Computed values

Cs3HIF (space group P21/m) was studied in r2SCAN+rVV10, where its E_f equals -1.64 eV atom⁻¹.
Within r2SCAN meta-GGA, Cr2TeSe2 (space group Immm, No. 71) is found to have a total magnetic moment per atom of 1.20 μ_B/atom.
KSrZnF6 (space group Imma, No. 74) was studied in r2SCAN meta-GGA, where its V/N equals 15.8 Å3/atom.
Within HSE06 hybrid DFT, TlCdClF2 (space group P4mm, No. 99) is found to have a computed Eg (direct) of 4.54 eV, a computed band gap with SOC of 3.63 eV and a computed lowest direct bandgap including spin-orbit interaction of 4.40 eV.
Within r2SCAN+rVV10, Tl4Sn5Sb8Se24 (space group C2/m, No. 12) is found to have a real dielectric function ε1(633 nm) of 19 and an optical dielectric constant (imaginary part, 633 nm) of 8.0.
Within r2SCAN meta-GGA, K2NaPuF6 (space group P21/c, No. 14) is found to have a computed E_gap of 1.42 eV.
RbCaHgCl5 (space group C2/c, No. 15) was studied in r2SCAN+rVV10, where its V/N equals 30.6 Å3/atom.
Within r2SCAN meta-GGA, Sc4Zn2In5 (space group P2/m, No. 10) is found to have a volume scaling exponent of the magnetic moment of -6.84 and a K of 70.1 GPa.
The 121Sb Mössbauer spectrum of Rh2ZrSb (space group P63/mmc) was studied in r2SCAN meta-GGA, where its isomeric shift of Sb referred to InSb equals 2.77 mm/s, its Sb quadrupole coupling constant equals -6.85 mm/s, its zz component of the Sb electric-field-gradient tensor in its principal axis system equals 15.6 ×10²¹ V/m² and its antimony electric field gradient (EFG) asymmetry parameter equals 0.00.
Within r2SCAN+U+rVV10, TlFe2Cl8 (space group C2/m, No. 12) is found to have a zz component of the Tl electric-field-gradient tensor in its principal axis system of 8.19 ×10²¹ V/m², a thallium electric field gradient (EFG) asymmetry parameter of 0.86, a zz component of the Fe electric-field-gradient tensor in its principal axis system of -4.89 ×10²¹ V/m² and an iron electric field gradient (EFG) asymmetry parameter of 0.19.
Within r2SCAN+U, Ra2CrNbO6 (space group Fm-3m, No. 225) is found to have an average net Bader charge per Ra atom of 1.62 e, an average net Bader charge per Cr atom of 1.89 e, an average net Bader charge per Nb atom of 2.77 e and an average net Bader charge per O atom of -1.32 e.
AgInGa2 (space group P21/m, No. 11) was studied in r2SCAN meta-GGA, where its ρ × λ (worst axis) equals 12.0 ×10⁻¹⁶ Ω m².
CuGa2AsTe2 (space group I-4m2, No. 119) was studied in r2SCAN+rVV10, where its bulk modulus B equals 63 GPa.
Y3GaC3 (space group Pmma, No. 51) was studied in r2SCAN meta-GGA, where its C 2p PDOS per atom integrated over occupied states equals 3.2 and its EF-referenced center of mass of the occupied C 2p partial DOS equals -3.91 eV.
TaMnRu2 (space group P4/mmm, No. 123) was studied in r2SCAN meta-GGA, where its free-carrier plasma energy without interband screening equals 4.19 eV, its minimum principal-axis bare plasma energy ħω_p,min equals 4.13 eV, its position of the lowest plasmon resonance equals 16.28 eV, its solar absorptivity of the opaque material equals 44 %, its fraction of daylight transmitted by a 10-nm-thick film equals 13 % and its spectral width of the hyperbolic regime equals 0.00 eV.
LaCo2C2 (space group I4/mmm, No. 139) was studied in r2SCAN meta-GGA, where its real dielectric function ε1(633 nm) equals 2.5 and its optical dielectric constant (imaginary part, 633 nm) equals 19.
Within r2SCAN meta-GGA, ScRh3Sn2 (space group P-3m1, No. 164) is found to have a first-neighbor distance r(Rh–Sn) of 2.68 Å and a first-neighbor distance r(Sc–Rh) of 2.78 Å.
LuU4O4S5 (space group I4/mmm, No. 139) was studied in r2SCAN meta-GGA, where its imaginary part of the interband dielectric function at 3 eV equals 2.8 and its imaginary part of the interband dielectric function at 5 eV equals 5.9.
Within r2SCAN meta-GGA, HgSc(CO3)2 (space group P-1) is found to have a convex hull distance ΔE_hull of 0.0 meV per atom, a cohesive energy per atom of 5.55 eV atom⁻¹, a calculated density of 4.94 g/cm3 and a ΔEf with SOC of -1.873 eV atom⁻¹.
Within r2SCAN meta-GGA, Pd5Cu2Ag5 (space group C2/m) is found to have a ρ × λ (worst axis) of 13.1 ×10⁻¹⁶ Ω m².
Eu2MnH6 (space group Fm-3m, No. 225) was studied in r2SCAN meta-GGA, where its total magnetic moment per atom equals 0.00 μ_B/atom.
Ca2Rh2Ge (space group C2/c, No. 15) was studied in r2SCAN meta-GGA, where its Ca 3d contribution to N(EF) in states per eV per Ca atom equals 0.17, its Rh 4d contribution to N(EF) in states per eV per Rh atom equals 0.43, its Ge 4s contribution to N(EF) in states per eV per Ge atom equals 0.043 and its Ge 4p contribution to N(EF) in states per eV per Ge atom equals 0.52.
MnPd2Cu (space group Fm-3m, No. 225) was studied in r2SCAN meta-GGA, where its first-neighbor distance r(Mn–Pd) equals 2.63 Å and its first-neighbor distance r(Pd–Cu) equals 2.63 Å.
MgIrCuSn (space group F-43m, No. 216) was studied in r2SCAN meta-GGA, where its imaginary part of the interband dielectric function at 3 eV equals 14 and its imaginary part of the interband dielectric function at 5 eV equals 8.3.
Within r2SCAN meta-GGA, Ca3Mg2Ag3 (space group P63/mcm, No. 193) is found to have a plasma energy ħω_p of 3.95 eV, a root mean square (RMS) electron velocity on the Fermi surface of 5.09 ×10⁵ m/s, a λ × ρ0 of 17.9 ×10⁻¹⁶ Ω m², a minimum plasma frequency of 3.79 eV, a largest principal plasma frequency of 4.02 eV and a ρλ along the most favorable axis of 17.7 ×10⁻¹⁶ Ω m².
Within r2SCAN+U, Cs2BiCu3F12 (space group R-3m, No. 166) is found to have a ⟨V_Bader⟩(Cs) of 37.9 Å3, a ⟨V_Bader⟩(Bi) of 14.9 Å3, a ⟨V_Bader⟩(Cu) of 8.9 Å3 and a ⟨V_Bader⟩(F) of 15.4 Å3.
Within HSE06 hybrid DFT, NaYAs2O7 (space group C2, No. 5) is found to have a computed Eg (direct) of 5.88 eV and a computed band gap with SOC of 5.79 eV.
Within r2SCAN+rVV10, TaSeS (space group R3m) is found to have a zz component of the Ta electric-field-gradient tensor in its principal axis system of -15.5 ×10²¹ V/m², a tantalum electric field gradient (EFG) asymmetry parameter of 0.00, a magnitude of CQ(Ta) of 1190 MHz, a frequency of the uppermost Ta NQR line of 255 MHz, a zz component of the Se electric-field-gradient tensor in its principal axis system of -7.15 ×10²¹ V/m² and a selenium electric field gradient (EFG) asymmetry parameter of 0.00.
Sr2MnTiO6 (space group P4/mmm, No. 123) was studied in r2SCAN+U, where its total magnetic moment per atom equals 0.00 μ_B/atom.
Within r2SCAN meta-GGA, CaMg14Sb (space group Amm2) is found to have a density of states at the Fermi energy of 0.38 per eV per atom.
Within r2SCAN meta-GGA, Y6Cu2S (space group P21/c) is found to have a plasma energy ħω_p of 1.28 eV, a root mean square (RMS) electron velocity on the Fermi surface of 1.38 ×10⁵ m/s, a λ × ρ0 of 45.0 ×10⁻¹⁶ Ω m², a minimum plasma frequency of 1.19 eV, a largest principal plasma frequency of 1.33 eV and a ρλ along the most favorable axis of 40.9 ×10⁻¹⁶ Ω m².
Within r2SCAN meta-GGA, Ti6Ir5Zn (space group C2/m, No. 12) is found to have a single-crystal elastic constant C44 of 87.5 GPa, a single-crystal elastic constant C55 of 57.7 GPa, a single-crystal elastic constant C66 of 59.1 GPa, a single-crystal elastic constant C15 of 25.8 GPa, a single-crystal elastic constant C25 of -0.1 GPa and a single-crystal elastic constant C35 of -11.9 GPa.